Formula & Symmetry & Method & Result \\
\hline
PbSn2GeBr8 & P2/m & r2SCAN+rVV10 & electron effective mass mn* (density of states) 0.58 m0; conduction-band effective DOS at room temperature 1.1e+19 per cm³; gap to the next-higher conduction band 0.10 eV; hole effective mass 0.71 m0; DOS effective mass m*_DOS (holes) 0.77 m0; effective density of states in the valence band at room temperature 1.7e+19 per cm³ \\
CaCrO3 & P-1 & r2SCAN+U & electron effective mass mn* (density of states) 7.3 m0; conduction-band effective DOS at room temperature 4.9e+20 per cm³; separation between the lowest conduction band and the next one of the same spin 0.03 eV; hole effective mass 3.4 m0; DOS effective mass m*_DOS (holes) 4.4 m0; effective density of states in the valence band at room temperature 2.3e+20 per cm³ \\
Pb2TcF8 & C2/m & r²SCAN & electron effective mass mn* (density of states) 18 m0; conduction-band effective DOS at room temperature 1.9e+21 per cm³; separation between the lowest conduction band and the next one of the same spin 0.15 eV; hole effective mass 38 m0; DOS effective mass m*_DOS (holes) 16 m0; effective density of states in the valence band at room temperature 1.6e+21 per cm³ \\
CaMgGe & P4/nmm & r²SCAN & electron effective mass mn* (density of states) 1.4 m0; conduction-band effective DOS at room temperature 4.3e+19 per cm³; gap to the next-higher conduction band 0.00 eV; hole effective mass 0.32 m0; DOS effective mass m*_DOS (holes) 1.9 m0; effective density of states in the valence band at room temperature 6.8e+19 per cm³ \\